HSE06+rVV10 on r2SCAN+rVV10 geometries run on one Pt atom on free-standing monolayer 1H-MoS2 with two S vacancies, one in each face and as close as they can be, at 4% biaxial tension (remark: the same calculation in r2SCAN+rVV10 missed its lab check) finished: binding energy at the most stable site, relative to the free atom (positive = bound) = 5.91 eV, energy at the most stable site relative to an adatom on the pristine sheet = -2.76 eV
r2SCAN+rVV10 on rev-vdW-DF2 geometries run on pristine (100) facet of Cu, ordered monolayer of the amine C6H7N (R-NH2 → RNH2*, R = phenyl), 4.51 molecules per square nanometre, with 2 in the computational cell (remark: not checked against measurements) finished: bare-surface work function Φ_0 = 4.65 eV
r2SCAN on r2SCAN+rVV10 geometries run on bare 4H-SiC(11-20), C atom (bonded to 3 H and O) of intact adsorbed MeOH, coverage 0.93 per nm² (remark: at best metastable, as a reacted form is lower; less sure, as electrons probably drifted into a level that the hole pulls down) finished: final-state partial charge on C from Bader analysis, including the charge of the core hole = -0.61 e, Bader electron gain ΔN of the adsorbate in response to core ionization (overestimates the transferred charge) = 0.23
r2SCAN on HSE06 geometries run on wurtzite GaN (P63mc), Mn on Ga's site next to Sc on Ga's site, charge +1, spin 3/2, about Cs symmetry, nucleus: Ga with 4 N at 1.93 to 1.98 Å, 3.25 Å from the atom with the most spin, mean of 2 alike finished: net spin within the atom's Voronoi cell = 0.006 electrons
hybrid DFT (HSE06) run on beta-Si3N4, O-on-N substitution neighboring a missing N atom (ON–VN), 3-fold Si-coordinated N site (mean distance 1.73 Å) and 3-fold Si-coordinated N site (mean distance 1.74 Å), total magnetic moment 0 μB for q = 0 and 1 μB for q = -1, metastable configuration for q = 0 finished: total mass-weighted distortion ΔQ (0/-1) = 2.98 amu^½ Å, peak atomic displacement for the 0/-1 charge-state pair = 0.47 Å
r2SCAN+rVV10 on rev-vdW-DF2 geometries run on bare CoSi2(111), ending in a Si-Co-Si trilayer, ordered monolayer of the carboxylic acid C9H18O2 (R-COOH → RCOO* + ½ H2, R = octyl), 3.28 molecules per nm², 2 per cell (remark: not checked against measurements) finished: reaction energy per molecule relative to the uncoated surface and gas-phase molecules (negative = favorable) = -1.69 eV, bare-surface work function Φ_0 = 5.34 eV
DFT (r2SCAN) run on amorphous oxide of Ga and Zn in the atomic ratio 1:1, Ga atom (bonded to 4 O; 3.04 Å from the defect) at interstitial H (charge -1; as a hydroxyl; nearest metals Ga at 2.3 Å, Zn at 2.4 Å, Zn at 2.6 Å, Zn at 2.7 Å and Zn at 2.9 Å) (remark: such values missed their lab check; a learned potential made the glass; metals trap two of the electrons) finished: quadrupole interaction constant C_Q of the ⁷¹Ga nucleus = 20.0 MHz, quadrupole asymmetry parameter η = 0.38
transition-state theory with Eckart tunneling on ωB97M-V//ωB97X-D3(BJ) run on gas-phase reaction Hf(N(CH3)2)3Cp + HOSiH2OSiH2OH → Hf(OSiH2OSiH2OH)(N(CH3)2)2Cp + HN(CH3)2, path: direct proton transfer from the second OH; second reactant: a molecular model of a pair of neighbouring silanols; surface modeled: silica (remark: not checked against measurements; overstated, as the saddle lies below the reactants) finished: base-10 logarithm of the high-pressure-limit probability of reaction per collision at 100 °C = -2.2, base-10 logarithm of the high-pressure-limit probability of reaction per collision at 200 °C = -3.6, base-10 logarithm of the high-pressure-limit probability of reaction per collision at 300 °C = -4.6, base-10 logarithm of the high-pressure-limit probability of reaction per collision at 400 °C = -5.2
r2SCAN+rVV10 run on clean GaAs(001)-c(4×4)α surface, reaction Sb(CH3)3(g) → Sb(CH3)2* + CH3* (dissociative adsorption; Sb(CH3)2 goes to the Ga atom and CH3 to the As atom) at the two atoms of one dimer (bare Ga and bare As), central dimer of the block, 1.28 nm² surface cell finished: bond distance of the new Sb-Ga bond in the product state = 2.62 Å, bond distance of the new C-As bond in the product state = 1.96 Å
transition-state theory on PBEsol with r2SCAN+rVV10's prefactor run on isolated Cu adatom on 2 ML of pseudomorphic Al on Ru(0001) (remark: not checked against measurements; the adatom is metastable, as it's lower once it enters or rearranges the surface; the added element's arrangement is assumed; the prefactor is assumed, and may be tenfold off; only a scale, as the barrier is under 3 kT) finished: rate constant k_ex(25 °C) per path for exchange with a surface atom = 2.4e+12 s⁻¹, rate constant k_ex(100 °C) per path for exchange with a surface atom = 2.4e+12 s⁻¹, rate constant k_ex(250 °C) per path for exchange with a surface atom = 2.5e+12 s⁻¹, rate constant k_ex(400 °C) per path for exchange with a surface atom = 2.5e+12 s⁻¹
DD-PBE0 on HSE06 geometries run on rutile GeO2 (P42/mnm, #136), Cd-on-Ge substitution (CdGe), charge 0, spin 1, about D2h symmetry, nucleus: Cd with 6 O at 2.04 to 2.06 Å, part of the defect and with the most spin (remark: the isotropic part lacks core polarization) finished: Fermi contact coupling constant of ¹¹¹Cd = 427 MHz, ¹¹¹Cd dipolar hyperfine constant A_dip (A∥ = A_iso + 2A_dip) = 10.6 MHz
DFT (r2SCAN) run on BaZrO3 (Pm-3m), cleavage on the (100) plane, cubic perovskite structure, cut between atomic planes 2.10 Å apart, with Zr and O outermost on one side and Ba and O on the other (remark: not checked against measurements) finished: peak tensile stress in unrelaxed cleavage = 18.3 GPa, opening δ at σ_max = 0.45 Å
rev-vdW-DF2 run on N2O on Rh(111) in the presence of preadsorbed EtCp (1.9 ligands/nm²), 1.57 nm² surface supercell finished: total net Bader charge summed over the adsorbate atoms = -0.83 e, ΔΦ (after minus before adsorption) = 0.30 eV, maximum harmonic vibrational wavenumber of the adsorbate = 1514 cm-1
DD-r2SCAN run on cubic BAs (F-43m, #216), Si-on-B substitution neighboring a Si-on-B substitution (SiB–SiB), lowest-energy structure taken separately for each charge (remark: the pair may not be bound; not checked against measurements) finished: (+/2+) level relative to the valence band maximum = 1.39 eV, pressure coefficient of the energy separation from the VBM up to the (+2/+1) level = -9 meV/GPa, rate of change with pressure of E_C − E_T for the (+2/+1) level = 2 meV/GPa
optB86b-vdW on r2SCAN geometries run on RhAl (Pm-3m, #221), vacancy-mediated Pt diffusion, substitutional on the Al site, paired with V_Al (remark: not checked against measurements) finished: binding energy of the solute–vacancy pair (positive values mean binding) = -0.13 eV
r2SCAN on HSE06 geometries run on alpha-Al2O3 (R-3c), Ga on Al's site next to Zr on Al's site, charge 0, spin 1/2, about C1 symmetry, nucleus: O with 3 Al at 1.80 to 1.96 Å and 1 Zr at 2.07 Å, 2.07 Å from the atom with the most spin (remark: this charge is never the stable one; in a test radical the isotropic part was over 25% off the all-electron value) finished: ¹⁷O Fermi contact term = -5.97 MHz, A_dip(¹⁷O) (A∥ = A_iso + 2A_dip) = -6.27 MHz
HSE06 on r2SCAN geometries run on amorphous In-Zn oxide (In:Zn = 1:5), O atom (bonded to 1 In and 4 Zn at 1.93 to 2.33 Å), defect-free, quenched sample 3 (remark: such values missed their lab check; a learned potential made the glass) finished: ¹⁷O QCC (C_Q) = -1.56 MHz
r2SCAN ΔSCF on r2SCAN+rVV10 geometries run on hydroxylated monoclinic HfO2(001), with 7.6 bridging OH per nm², C atom (in C11H24N3Zr; bonded to H and 2 C; one of 4 alike) of reacted ZrCp(NMe2)3 (turned into C11H24N3Zr (with H from the slab, on Hf and O)), coverage 0.95 per nm² (remark: its lab check passed, but had no case like this; other products may be lower) finished: E_B(C 1s) (adsorbate-free surface E_vac = 0, calibrated to one experimental line) = 288.58 eV
optB88-vdW//rev-vdW-DF2 run on H abstraction, Mo((CH3)3CN)2(N(CH3)2)2(ads) → Mo((CH3)3CN)2(CH3NCH2)(N(CH3)2)(ads) + H(ads), on Mo(110) with 14.3 Zn atoms/nm² preadsorbed, 1.75 nm² surface supercell (remark: the same calculation in rev-vdW-DF2 missed its lab check on clean surfaces' barriers; it binds differently on the clean surface) finished: transition-state destabilisation relative to the clean surface, both energies referenced to the gas (positive = less stable) = 4.29 eV
PBEsol on HSE06 geometries run on quartz (SiO2) (P3221, #154), Ga-on-Si substitution neighboring a P-on-Si substitution (GaSi–PSi), charge +1, spin 1/2, about C1 symmetry, nucleus: Si with 4 O at 1.59 to 1.69 Å, 1.69 Å from the atom with the most spin (remark: HSE06, which gave the structure, may spread the hole too far; the isotropic part lacks core polarization) finished: Fermi-contact hyperfine coupling a for silicon-29 = 22.6 MHz, A_dip(²⁹Si) (A∥ = A_iso + 2A_dip) = -0.37 MHz
r2SCAN with HSE06 band edges run on cubic SrTiO3 (Pm-3m, #221), vanadium-on-Sr substitution (remark: a further charge may be stable; this method missed its lab check) finished: maximum stable charge state = 3 e, lowest stable charge state q = 0.00 e
harmonic transition-state theory on optB88-vdW//rev-vdW-DF2 run on reaction hfac* → CHC(CF3)O* + CF3CO* on Ir(100), hfac: hexafluoroacetylacetonate (remark: the same calculation in rev-vdW-DF2 missed its lab check on barriers) finished: log10 of the forward rate coefficient in s⁻¹ at 200 °C = 7.1, log10 of the forward rate coefficient in s⁻¹ at 300 °C = 8.2, log10 of the forward rate coefficient in s⁻¹ at 400 °C = 8.9, log10(k_rev/s⁻¹) at 300 °C, per site at unit coverages = 2.3
LAK on r2SCAN geometries run on amorphous Ga-Zn oxide (Ga:Zn = 1:5), Ga atom (neighbours O at 1.82, 1.83, 1.87 and 1.90 Å; nearest metal Zn at 2.83 Å; 4.61 Å from the defect) at an O vacancy holding one H (charge 0; as H on metal; the missing O was bonded to 4 Zn; nearest metals Zn at 1.9 Å, Zn at 1.9 Å, Zn at 2.2 Å, Zn at 2.7 Å and Zn at 2.9 Å) (remark: a learned potential made the glass; it may ionize in a larger cell; this form is never the stable one in HSE06) finished: l = 0 component of the spin population in the atom's PAW augmentation sphere = 0.002 electrons, p-electron spin moment of the atom within its PAW sphere = 0.002 electrons, on-site d spin population (PAW sphere) = 0.000 electrons
PBEsol ΔSCF on r2SCAN+rVV10 geometries run on monoclinic ZrO2(001) hydroxylated to 7.5 bridged OH groups/nm², surface Zr atom (bonded to 6 O, and to N of the adsorbate; 1.0 Å below the adsorbate-free surface's top heavy atom) beside the adsorbed product of the step O-H* + Hf(NMe2)4 → O-Hf(NMe2)3* + HNMe2, coverage 0.93 × 10¹⁴ cm⁻² (remark: its lab check passed, but had no case like this; the product may have lower forms; less sure for a transition metal in a compound) finished: Zr 3d5/2 BE shift from the substrate signal = -0.15 eV
PBEsol ΔSCF on r2SCAN+rVV10 geometries run on AlN(10-10), with one NH2 on each top Al and one H on each top N, Al atom (in C2H8AlN2; bonded to N and C, and to 2 N of the surface) of the adsorbed product of the step N-AlEt2* + N2H4 → N-AlEt(NHNH2)* + C2H6 (earlier: AlEt3 monomer binds at N-H and loses Et as C2H6), coverage 1.08 per nm² (remark: its lab check passed, but had no case like this; the product may have lower forms) finished: Al 2p3/2 BE shift from the substrate signal = -0.18 eV
DD-r2SCAN run on zircon-type HfSiO4, Fe-on-Hf substitution (FeHf), spin state with total moment 7 μB for defect charge +1 and 6 μB for defect charge 0, metastable form of the defect at charge 0 (remark: from an extrapolated curve; such values missed their lab check) finished: lattice relaxation energy in charge state +1, starting from the relaxed structure of charge state 0 = 1.37 eV, Huang–Rhys factor on the q = +1 potential energy surface, starting from the q = 0 structure = 38
DFT (r2SCAN) run on amorphous form of InGaZnO4, In atom (bonded to 6 O; 3.98 Å from the defect) at an O vacancy holding one H (charge -1; as H on metal; the missing O was bonded to 1 In, 2 Ga and 1 Zn; nearest metals Zn at 1.9 Å, Ga at 1.9 Å, In at 2.5 Å, Ga at 2.9 Å and Ga at 3.1 Å) (remark: not checked against measurements; a learned potential made the glass; it may ionize in a larger cell; metals trap two of the electrons, and in HSE06 such forms are almost never as stable as charge +1; includes a lasting rearrangement of the glass; without the cell's charged background, about 0.2 eV higher per unit of positive charge; with the core hole its sign may differ) finished: ΔE_B(In 1s, initial state) with respect to the pristine-film In average = 0.74 eV, In 1s binding energy shift without final-state effects, relative to the same atom in the absence of the defect = 0.00 eV
LAK on r2SCAN geometries run on Zn2SnO4 (P4122) doped with 1.5×10^21 cm^-3 F on O sites (3.12% substitution), periodic array of neutral dopants, site beside 3 Zn and 1 Sn, at the undoped r2SCAN lattice, site symmetry 1, no SOC (remark: not checked against measurements; another form is close in energy, and other methods may prefer it) finished: Fermi level relative to the conduction band minimum = 1.345 eV
PBEsol ΔSCF on r2SCAN geometries run on cubic diamond (C), substitutional As atom neighboring a substitutional Be atom (AsC–BeC), charge +1, atom: As with 6 C at 1.84 to 2.30 Å and 1 Be at 1.97 Å, part of the defect (remark: such values missed their lab check; one k-point can split like atoms by about 0.3 eV) finished: As 3d core-level shift with respect to As_C in the +1 charge state = -0.24 eV
rev-vdW-DF2 run on Zr(CH3O)(CH3) on Al-terminated ZrAl3(110) with the ZrAl₃-type (D0₂₃) structure (remark: this method missed its lab check) finished: E_f (vs. Zr(s), CH4(g), H2O(g), H2(g)) = -0.59 eV
hybrid DFT (HSE06) run on diamond cubic Si (Fd-3m, #227), substitutional Au atom neighboring Cr in an interstitial position (Au_Si–Cr_i), total spin moment of 3 μB in the 0 charge state and 4 μB in the -1 charge state (remark: such values missed their lab check) finished: spectral width of the emission at T = 0 K (h⁺ capture, initial q = -1) = 0.10 eV
RPBE run on coherent epitaxial Nb layer on clean c-TaN(100) (remark: the same calculation in r2SCAN+rVV10 missed its lab check on wetting; includes a change of the substrate itself; a soft, vacancy-free slab, unlike the real crystal) finished: per-atom energy of added monolayer 3 with the unstrained bulk metal as zero = 0.08 eV